Calculated properties

RuPt12Pd3 (space group P4/mmm), Ni substituting for Pt (site 4 of 5), 1 in 24 by r2SCAN => electron spin polarization in an energy window around EF -0.99 %
Bi₂Ga₂Pt₄Zr₃Hf (space group C2, no. 5) by HSE06 => enthalpy of formation -1.06 eV/atom
potassium aluminum hydride (K₂AlH₅) (space group P4/mmm, no. 123), neutral Cu at an interstitial site (Cuᵢ), supercell of 32 atoms by DD-RSH-CAM => computed largest Eg near the Fermi energy 2.273 eV, computed highest occupied to lowest unoccupied eigenvalue gap 1.609 eV, total magnetization of the cell 1 μB, largest local magnetic moment (spin contribution) 0.023 μB
ordered SrGa₀.₅Al₃.₅ (space group P4̄m2, no. 115), neutral vacant Al site (Va_Al) (site 4 of 5), 40-atom supercell, referenced to the pure elements by HSE06 (remark: doubtful: it includes the strain energy of another functional's geometry) => E_form 1.16 eV